product complex for the gas-phase ligand-exchange reaction WH(O)F3 + SiH4 → WH2(O)F2 + SiH3F, S = 0 | PW6B95-D3(BJ)//ωB97X-D3(BJ) (remark: not checked against measurements) | enthalpy at 298 K relative to the separated reactants -32.7 kJ/mol
product complex of the gas-phase ligand exchange Ir(hfac)(CO)2 + Zn(C2H5)2 → Ir(C2H5)(CO)2 + Zn(C2H5)(hfac), singlet; hfac: hexafluoroacetylacetonate | r²SCAN-D4//ωB97X-D3(BJ) (remark: not checked against measurements) | enthalpy at 298 K relative to the separated reactants -66.1 kJ/mol
GaN:Li,Si (8.33 and 16.7 cat%, respectively), layered hexagonal structure with the layers fixed flat, fully relaxed, single Ga36Si8Li4N48 SQS | DFT-r2SCAN (remark: not checked against measurements) | lattice constant a 3.275 Å | lattice constant c 4.605 Å
TiN(001)/m-ZrO2(010)/TiN(001) stack with 5.5 extra O atoms per nm², N atom (bonded to 1 N at 1.34 Å and 3 Ti at 2.03 to 2.08 Å; 2.5 Å from the defect's centre; 0.4 Å into the electrode from the electrode's outer plane) at interstitial F (2.4 Å into the electrode from the electrode's outer plane) in a stack | r²SCAN ΔSCF (remark: atoms' shifts narrowly missed their lab check; one small model of the interface; includes a wider rearrangement of the stack; atoms move off their sites) | core-level N 1s binding-energy shift (relative to the same atom without the defect) 0.77 eV